Computed values

An isolated 0.8 nm thick (111) slab of nickel [No. 225] (4 atomic layers, 300 K, current along [10-1], by projection on atomic spheres) was studied in PBEsol, where its layer-resolved ballistic conductance fraction (layer 1 from the top) equals 26.8 % and its layer-resolved ballistic conductance fraction (layer 2 from the top) equals 23.2 %.